crystal  space group  system  functional  remark  result
monoclinic PtTe$_4$V  No. 10  under biaxial strain of +3% in the (100) plane  LDA (VWN)  -  net magnetic moment μ 0.27 μB per atom
MgMnBr4  -  sheet  DFT (PBEsol)  -  formation enthalpy -1.26 eV atom⁻¹
InS  -  ultrathin sheet, biaxial strain ε$_∥$ = -0.5%  r2SCAN meta-GGA  -  mean NN distance 2.524 Å; vertical height h between the lowest and highest atoms 3.122 Å; shortest S–neighbor distance in the first coordination shell 2.524 Å; maximum first-shell bond length around sulfur 2.585 Å
tetragonal InSi  No. 119  -  revTPSS  -  computed bandgap energy 0.00 eV
tetragonal Mn$_4$Si$_7$Ta$_4$  No. 139  -  DFT (PBE)  -  length of lattice vector a 12.76 Å; c lattice constant 4.959 Å
orthorhombic GeO$_6$Si$_2$  No. 21  under biaxial strain of +1.5% in the (001) plane  DFT (PBEsol)  -  energy relative to the unstrained structure 2.155 meV atom⁻¹; mean in-plane stress (negative in compression) 1.729 GPa
monoclinic AgCu$_5$Sn$_2$  No. 6  under biaxial strain of +2% in the (010) plane  DFT (PBEsol)  -  maximum first-shell bond length around silver 3.044 Å; ε$_⊥$ (normal to the (010) plane) -2.123 %
cubic perovskite CaO$_3$Ti  -  at p = 1.5 GPa  DFT (PBE)  doubtful  m$_h$* (harmonic average over directions) 1.147 m₀
orthorhombic BCo  No. 62  -  DFT (PBEsol)  -  formation enthalpy -0.48 eV atom⁻¹
KBiNb2O6  Pmm2  -  MACE-MPA-0 (machine-learned potential)  -  formation enthalpy -2.22 eV atom⁻¹
monoclinic Ni$_3$PdSi$_4$  No. 6  -  r2SCAN meta-GGA  -  formation enthalpy -0.46 eV atom⁻¹
rhombohedral Co$_3$GeMoSi$_3$  No. 146  -  MACE-MPA-0 (machine-learned potential)  -  formation enthalpy -0.40 eV atom⁻¹
MgCu2-type BaPd$_2$  -  under biaxial strain of +1.6% in the (001) plane  DFT (PBEsol)  -  energy relative to the unstrained structure 2.847 meV atom⁻¹; mean in-plane stress (negative in compression) 1.494 GPa
rhombohedral FeO$_3$Sb  No. 161  -  DFT (PBEsol)  -  length of lattice vector a 5.560 Å; c lattice constant 13.83 Å; theoretical density 6.070 g/cc; mean NN distance 1.953 Å; shortest Fe–neighbor distance in the first coordination shell 1.920 Å; maximum first-shell bond length around iron 2.144 Å
NaCuHg  P-6m2  -  SevenNet-0 (machine-learned potential)  -  G$_{VRH}$ 10.10 GPa; E$_{Hill}$ 26.55 GPa; c$_{11}$ 57.73 GPa; c$_{12}$ 31.77 GPa; c$_{13}$ 16.25 GPa; c$_{33}$ 18.53 GPa
orthorhombic ordered AlP$_{0.25}$As$_{0.75}$  No. 38  -2.4% biaxial strain parallel to (001), zero out-of-plane strain  DFT (PBEsol)  -  mean NN distance 2.381 Å; shortest Al–neighbor distance in the first coordination shell 2.355 Å; maximum first-shell bond length around aluminum 2.425 Å